First-principles data

half-Heusler TaCoSn / PET-OMat-S (machine-learned potential) / isotropic shear modulus μ (Hill approximation) 78.94 GPa / Young's modulus E in the Hill approximation 204.4 GPa / c11 302.6 GPa / c12 97.60 GPa / c44 66.21 GPa / Poisson's ratio (Voigt–Reuss–Hill average) 0.295
C1 Ni2 (I4/mcm, #140) / SCAN / DOS within ~0.4 eV of E_F 0.479 states/eV per atom
Ir7 Mo1 (Fm3̄m, #225), neutral Mo_Ir (next to 12 Ir), 32-atom supercell, Ir-rich conditions / SCAN (remark: doubtful: it includes the strain energy of another functional's geometry) / E_form -0.3 eV
Al1 Sc3 Te6 (R3̄, #148) / DFT (PBEsol) / isotropic shear modulus μ (Hill approximation) 27.02 GPa / Young's modulus E in the Hill approximation 65.82 GPa / c11 69.84 GPa / c12 19.63 GPa / c13 23.84 GPa / c33 76.76 GPa
As2 S1 Sc6(110) surface (C2/m, #12), thickness t = 14.1 Å / HSE06 hybrid DFT / DOS within ~0.2 eV of E_F 0.742 states/eV per atom
Cu1 Ir3 La4 (Pmm2, #25), neutral V_La (next to 4 Cu and 3 Ir), pure-element reservoirs, 32-atom supercell / HSE06 hybrid DFT (remark: doubtful: it includes the strain energy of another functional's geometry) / E_form 3.1 eV
SmRh2Ge2 (I4/mmm) / DFT (PBEsol) / V/N 18 Å³/atom
Co1 Mg1 Sc2(110) surface (P4/mmm, #123), thickness t = 8.8 Å / PET-OMat-S (machine-learned potential) / surface energy σ 1.1 J/m2
BaAg2Bi2 (P-1) / MGGAC / DOS within ~0.4 eV of E_F 0.318 states/eV per atom
Sr6AsP2At3 (C2/m) / DFT (PBEsol) / polycrystalline longitudinal elastic wave velocity v_l 3.268 km s⁻¹ / transverse acoustic velocity v_T in polycrystalline form 1.889 km s⁻¹ / θ_D^el 190.8 K
Hf2 In5(100) surface (P4/mbm, #127), thickness t = 5.1 Å / DFT (PBEsol) / E_vac − E_F 4.2 eV
Ga1 Ge1 Mn1 (P4/nmm, #129) / r2SCAN meta-GGA / DOS within ~0.4 eV of E_F 0.442 states/eV per atom / degree of spin polarisation around E_F -23.86 % / highest spin moment of any atom 3.422 μB; vs measured: ordered moment 1.66 μB (Cu2Sb type, for Mn, M(I) site)